crystal & space group & method & remark & result \\
\hline
Y2Pd2SiTe & R3m & PBEsol & doubtful: the gap is so narrow that the bands may be inverted & electron effective mass 0.39 m_0 \\
Cs$_2$ZrF$_4$I$_2$ & P4/mmm & r2SCAN & - & V/N 27.4 Å3/atom \\